Calculated properties

1. orthorhombic CdNaSb [Pnma, orthorhombic], +1.6% (001) biaxial strain: PBEsol lowest Γ-point phonon frequency excluding acoustic modes (imaginary reported as negative) 32.98 cm-1
2. rhombohedral PbGeSi<sub>4</sub>N<sub>8</sub> [R3m, rhombohedral]: PET-MAD-S 1.6 (machine-learned potential) lowest Γ-point phonon frequency excluding acoustic modes (imaginary reported as negative) 139.1 cm-1
3. rhombohedral K<sub>4</sub>PBr [R-3m, rhombohedral]: r2SCAN lowest Γ-point phonon frequency excluding acoustic modes (imaginary reported as negative) 49.66 cm-1
4. KNaLi2Se2 [P4mm], -1% biaxial strain in the (001) plane: PBE lowest Γ-point phonon frequency excluding acoustic modes (imaginary reported as negative) 76.97 cm-1, average high-frequency dielectric constant 4.305, zero-frequency electronic refractive index (directional average) 2.075, signed birefringence (n<sub>ε</sub> − n<sub>ω</sub>) -0.027